DFT results

La-Pt-Zn compound LaPt4Zn (#65) by r2SCAN => Drude plasma energy ħΩ_p 5.25 eV, square root of the mean-square Fermi velocity 6.86 ×10⁵ m/s, ρ·λ 12.8 ×10⁻¹⁶ Ω m², ħω_p,min 4.56 eV, Drude plasma energy (maximum over directions) 6.03 eV, electrical resistivity times electron mean free path (ρ·λ) for transport along the best axis 10.0 ×10⁻¹⁶ Ω m²
Sr3Zn3Ge2 (Cmcm) by r2SCAN => Drude plasma energy ħΩ_p 2.09 eV, square root of the mean-square Fermi velocity 3.51 ×10⁵ m/s, ρ·λ 42.1 ×10⁻¹⁶ Ω m², ħω_p,min 1.45 eV, Drude plasma energy (maximum over directions) 2.87 eV, electrical resistivity times electron mean free path (ρ·λ) for transport along the best axis 23.3 ×10⁻¹⁶ Ω m²
LaRu2SiC (Cmcm) by r2SCAN => Drude plasma energy ħΩ_p 3.30 eV, square root of the mean-square Fermi velocity 3.62 ×10⁵ m/s, ρ·λ 17.6 ×10⁻¹⁶ Ω m², ħω_p,min 2.60 eV, Drude plasma energy (maximum over directions) 3.96 eV, electrical resistivity times electron mean free path (ρ·λ) for transport along the best axis 12.5 ×10⁻¹⁶ Ω m²
SrCa3Mg8 (R3m) by r2SCAN => Drude plasma energy ħΩ_p 4.61 eV, square root of the mean-square Fermi velocity 5.79 ×10⁵ m/s, ρ·λ 14.9 ×10⁻¹⁶ Ω m², ħω_p,min 4.59 eV, Drude plasma energy (maximum over directions) 4.64 eV, electrical resistivity times electron mean free path (ρ·λ) for transport along the best axis 14.7 ×10⁻¹⁶ Ω m²
Bi12NbO20 (I23) by r2SCAN => Drude plasma energy ħΩ_p 1.54 eV, square root of the mean-square Fermi velocity 3.06 ×10⁵ m/s, ρ·λ 66.7 ×10⁻¹⁶ Ω m²
Mo-Ni-Al compound MoNi6Al (#123) by r2SCAN => Drude plasma energy ħΩ_p 2.77 eV, square root of the mean-square Fermi velocity 1.96 ×10⁵ m/s, ρ·λ 15.0 ×10⁻¹⁶ Ω m², ħω_p,min 2.23 eV, Drude plasma energy (maximum over directions) 3.01 eV, electrical resistivity times electron mean free path (ρ·λ) for transport along the best axis 12.2 ×10⁻¹⁶ Ω m²
Na-Li-Sn compound Na2Li5Sn4 (#166) by r2SCAN => Drude plasma energy ħΩ_p 2.92 eV, square root of the mean-square Fermi velocity 6.18 ×10⁵ m/s, ρ·λ 36.6 ×10⁻¹⁶ Ω m², ħω_p,min 0.75 eV, Drude plasma energy (maximum over directions) 3.54 eV, electrical resistivity times electron mean free path (ρ·λ) for transport along the best axis 25.0 ×10⁻¹⁶ Ω m²
lanthanum iridium silicide La3Ir2Si4 (#12) by r2SCAN => Drude plasma energy ħΩ_p 3.19 eV, square root of the mean-square Fermi velocity 3.70 ×10⁵ m/s, ρ·λ 19.3 ×10⁻¹⁶ Ω m², ħω_p,min 2.18 eV, Drude plasma energy (maximum over directions) 4.29 eV, electrical resistivity times electron mean free path (ρ·λ) for transport along the best axis 11.6 ×10⁻¹⁶ Ω m²
Sr-Mg-Au-Zn compound SrMgAu2Zn2 (#164) by r2SCAN => Drude plasma energy ħΩ_p 5.97 eV, square root of the mean-square Fermi velocity 8.78 ×10⁵ m/s, ρ·λ 12.9 ×10⁻¹⁶ Ω m², ħω_p,min 3.85 eV, Drude plasma energy (maximum over directions) 6.78 eV, electrical resistivity times electron mean free path (ρ·λ) for transport along the best axis 10.3 ×10⁻¹⁶ Ω m²
YRuGa5 (P4/mmm) by r2SCAN => Drude plasma energy ħΩ_p 4.87 eV, square root of the mean-square Fermi velocity 7.28 ×10⁵ m/s, ρ·λ 15.5 ×10⁻¹⁶ Ω m², ħω_p,min 4.49 eV, Drude plasma energy (maximum over directions) 5.05 eV, electrical resistivity times electron mean free path (ρ·λ) for transport along the best axis 14.1 ×10⁻¹⁶ Ω m²
pyrite-type lead(IV) oxide by r2SCAN => Drude plasma energy ħΩ_p 0.50 eV, square root of the mean-square Fermi velocity 1.91 ×10⁵ m/s, ρ·λ 514 ×10⁻¹⁶ Ω m²
Pd8Ge2As (Immm) by r2SCAN => Drude plasma energy ħΩ_p 3.55 eV, square root of the mean-square Fermi velocity 4.73 ×10⁵ m/s, ρ·λ 20.0 ×10⁻¹⁶ Ω m², ħω_p,min 3.25 eV, Drude plasma energy (maximum over directions) 4.02 eV, electrical resistivity times electron mean free path (ρ·λ) for transport along the best axis 15.3 ×10⁻¹⁶ Ω m²
scandium zirconium tantalum carbide ScZrTa2C4 (#139) by r2SCAN => Drude plasma energy ħΩ_p 5.08 eV, square root of the mean-square Fermi velocity 7.91 ×10⁵ m/s, ρ·λ 15.1 ×10⁻¹⁶ Ω m², ħω_p,min 5.01 eV, Drude plasma energy (maximum over directions) 5.23 eV, electrical resistivity times electron mean free path (ρ·λ) for transport along the best axis 14.2 ×10⁻¹⁶ Ω m²
Ni2CoSe4 (C2/m) by r2SCAN => Drude plasma energy ħΩ_p 2.44 eV, square root of the mean-square Fermi velocity 3.21 ×10⁵ m/s, ρ·λ 28.5 ×10⁻¹⁶ Ω m², ħω_p,min 1.81 eV, Drude plasma energy (maximum over directions) 2.97 eV, electrical resistivity times electron mean free path (ρ·λ) for transport along the best axis 20.0 ×10⁻¹⁶ Ω m²
Fe-Ni-Ir compound Fe3NiIr2 (#65) by r2SCAN => Drude plasma energy ħΩ_p 4.12 eV, square root of the mean-square Fermi velocity 4.06 ×10⁵ m/s, ρ·λ 12.4 ×10⁻¹⁶ Ω m², ħω_p,min 3.06 eV, Drude plasma energy (maximum over directions) 5.59 eV, electrical resistivity times electron mean free path (ρ·λ) for transport along the best axis 7.27 ×10⁻¹⁶ Ω m²
La-Au-Zn compound La2AuZn16 (#160) by r2SCAN => Drude plasma energy ħΩ_p 3.50 eV, square root of the mean-square Fermi velocity 5.24 ×10⁵ m/s, ρ·λ 22.9 ×10⁻¹⁶ Ω m², ħω_p,min 3.39 eV, Drude plasma energy (maximum over directions) 3.55 eV, electrical resistivity times electron mean free path (ρ·λ) for transport along the best axis 21.7 ×10⁻¹⁶ Ω m²
Y-Mg-Rh compound YMg4Rh (#51) by r2SCAN => Drude plasma energy ħΩ_p 3.69 eV, square root of the mean-square Fermi velocity 4.44 ×10⁵ m/s, ρ·λ 17.4 ×10⁻¹⁶ Ω m², ħω_p,min 2.60 eV, Drude plasma energy (maximum over directions) 4.31 eV, electrical resistivity times electron mean free path (ρ·λ) for transport along the best axis 13.2 ×10⁻¹⁶ Ω m²
Cu-Ag compound CuAg8 (#12) by r2SCAN => Drude plasma energy ħΩ_p 8.50 eV, square root of the mean-square Fermi velocity 13.3 ×10⁵ m/s, ρ·λ 9.36 ×10⁻¹⁶ Ω m², ħω_p,min 8.38 eV, Drude plasma energy (maximum over directions) 8.63 eV, electrical resistivity times electron mean free path (ρ·λ) for transport along the best axis 9.21 ×10⁻¹⁶ Ω m²
hafnium nickel silicide HfNiSi3 (#65) by r2SCAN => Drude plasma energy ħΩ_p 3.32 eV, square root of the mean-square Fermi velocity 5.94 ×10⁵ m/s, ρ·λ 28.4 ×10⁻¹⁶ Ω m², ħω_p,min 2.24 eV, Drude plasma energy (maximum over directions) 3.86 eV, electrical resistivity times electron mean free path (ρ·λ) for transport along the best axis 21.6 ×10⁻¹⁶ Ω m²
niobium gallium silicide Nb5GaSi2 (#140) by r2SCAN => Drude plasma energy ħΩ_p 2.66 eV, square root of the mean-square Fermi velocity 4.02 ×10⁵ m/s, ρ·λ 29.3 ×10⁻¹⁶ Ω m², ħω_p,min 2.57 eV, Drude plasma energy (maximum over directions) 2.83 eV, electrical resistivity times electron mean free path (ρ·λ) for transport along the best axis 26.3 ×10⁻¹⁶ Ω m²
Ta-Nb-Pd compound Ta2NbPd8 (#12) by r2SCAN => Drude plasma energy ħΩ_p 2.58 eV, square root of the mean-square Fermi velocity 2.56 ×10⁵ m/s, ρ·λ 21.8 ×10⁻¹⁶ Ω m², ħω_p,min 1.96 eV, Drude plasma energy (maximum over directions) 3.18 eV, electrical resistivity times electron mean free path (ρ·λ) for transport along the best axis 14.1 ×10⁻¹⁶ Ω m²
platinum rhodium silicide Pt2RhSi (#69) by r2SCAN => Drude plasma energy ħΩ_p 3.32 eV, square root of the mean-square Fermi velocity 2.82 ×10⁵ m/s, ρ·λ 13.6 ×10⁻¹⁶ Ω m², ħω_p,min 2.99 eV, Drude plasma energy (maximum over directions) 3.51 eV, electrical resistivity times electron mean free path (ρ·λ) for transport along the best axis 12.0 ×10⁻¹⁶ Ω m²
Mg-Ga-Al compound MgGa12Al6 (#166) by r2SCAN => Drude plasma energy ħΩ_p 5.85 eV, square root of the mean-square Fermi velocity 8.21 ×10⁵ m/s, ρ·λ 12.6 ×10⁻¹⁶ Ω m², ħω_p,min 4.51 eV, Drude plasma energy (maximum over directions) 6.42 eV, electrical resistivity times electron mean free path (ρ·λ) for transport along the best axis 10.8 ×10⁻¹⁶ Ω m²
HfRhSi (Pnma) by r2SCAN => Drude plasma energy ħΩ_p 2.96 eV, square root of the mean-square Fermi velocity 2.87 ×10⁵ m/s, ρ·λ 16.7 ×10⁻¹⁶ Ω m², ħω_p,min 2.59 eV, Drude plasma energy (maximum over directions) 3.24 eV, electrical resistivity times electron mean free path (ρ·λ) for transport along the best axis 14.4 ×10⁻¹⁶ Ω m²